Computed values

crystal & space group & case & functional & remark & top zone-centre optical mode [cm^-1] \\
\hline
HgZnSe2 & P3m1 & - & DFT-LDA & without LO-TO splitting & 217 \\
ε-TiH₂ & I4/mmm, tetragonal & pressure: 3 GPa & PET-OMAD-S (machine-learned potential) & without LO-TO splitting & 1361 \\